Calculated properties

otherwise H-covered Si(111), band of the Si-H stretch of SiH bonded to two Cl and Si (one mode per cell) at the reacting site after the step SiHCl3(g) → SiHCl2* + Cl* (at two neighbouring top atoms (bare Si and bare Si)), 1.2 nm² cell
functional: rev-vdW-DF2
remark: not checked against measurements; the product may have lower forms
infrared intensity (per cell, field normal to the surface): 1.5 km/mol

α-cristobalite SiO2(101) with 4.9 single silanols per nm², band of the C-C stretch of CH bonded to two C and Ru (mixed with the bend of CH bonded to two C and Ru; scissor of CH2 bonded to C and Ru; one mode per cell) at the reacting site after the step O-H* + Ru(EtCp)(dmpd) → O-Ru(dmpd)* + EtCpH (dmpd = 2,4-dimethylpentadienyl), 1.6 nm² cell
functional: PBEsol
remark: not checked against measurements; the product may have lower forms; rough, from few k-points
infrared intensity (per cell, summed over both in-plane directions): 7.6 km/mol